| Formula | Symmetry | Method | Remark | Formation energy [eV/atom] |
|---|---|---|---|---|
| ReWS2Se2 | Pm | SevenNet-0 (machine-learned potential) | doubtful: it includes the strain energy of another functional's geometry | -0.57 |
| Au2Ni3B2 | C2/m | r²SCAN | - | 0.01 |
| Sc5SiTe4 | I4/m | PET-OMat-S (machine-learned potential) | - | -1.09 |
| Ga2Al2N3P | Cm | r2SCAN+rVV10 | - | -0.83 |
| InC4S2F2 | P-1 | SevenNet-l3i5 (machine-learned potential) | doubtful: it includes the strain energy of another functional's geometry | -0.34 |
| Ag4In3 | I4mm | BEEF-vdW | - | 0.02 |
| LaInCdTeSe2 | Pm | r2SCAN+rVV10 | - | -1.12 |
| Ta2NbIr3Al3 | Amm2 | optB88-vdW | doubtful: it includes the strain energy of another functional's geometry | -0.67 |